DFT results

Calculations on intermetallic ZrMnZn₂Cu₂ (Imm2) with PBEsol yield a ZrMnZn₄–ZrMnCu₄ mixing energy (F4̄3m endmembers as reference) of -31.13 meV/atom, a modulus of rigidity (Hill average) of 68.63 GPa, a modulus of elasticity (Hill average) of 176.1 GPa, a highest Gamma-point phonon wavenumber of the calculated cell of 335.6 cm-1, an isotropic Poisson ratio (VRH) of 0.283 and an aggregate compressional wave velocity VP of 5.312 km/s.